Crystal & Space group & Case & Method & Conduction-band effective mass [m_0] \\
\hline
AgCdAlTe3 & Cm & +1.6% biaxial strain in the (001) plane & DFT-r2SCAN & 0.12 \\